a shorted FeCAP made of (001)-oriented Pca21 Hf0.5Zr0.5O2 and Mo(110) electrodes (8 cation planes thick, ordered alloy, bcc Mo strained to fit the film, abrupt single-domain model, polarization counted from cubic fluorite, polarized from bottom to top, with one O vacancy in the outermost layer at the bottom interface, one per 79 Å², neutral cell, planes counted from the interface that the polarization points away from) was studied in r2SCAN+rVV10 (remark: not checked against measurements), where its defect-induced band shift relative to the Fermi level in cation plane 7 equals 0.00 eV and its defect-induced band shift relative to the Fermi level in cation plane 8 equals 0.01 eV.